Calculated properties

| crystal | symmetry | system | functional | remark | base-10 logarithm of the solid solubility of chlorine at 100 °C in atoms per matrix atom | base-10 logarithm of the solid solubility of chlorine at 400 °C in atoms per matrix atom | base-10 logarithm of the solid solubility of chlorine at 800 °C in atoms per matrix atom |
|---|---|---|---|---|---|---|---|
| Nb | Im-3m | interstitial Cl, under 1 bar each of HCl and H2, if no compound forms | r2SCAN | not checked against measurements | -27.1 | -17.2 | -12.5 |
| WC | P-6m2 | interstitial Cl, Cl takes a site of C and pushes that atom out, under 1 bar each of HCl and H2, if no compound forms | RPBE on rescaled r2SCAN geometries | not checked against measurements; the small cell strains the interstitial, raising its energy | -136.2 | -77.7 | -50.5 |